DFT results

According to r2SCAN+rVV10, In<sub>9</sub>Ni<sub>4</sub>Pr<sub>11</sub> (space group Cmmm) has a volume per atom of 26 Å³/atom. At the optB86b-vdW level, Ge2As2Te5 (space group P-3m1) shows a volume per atom of 27 Å³/atom.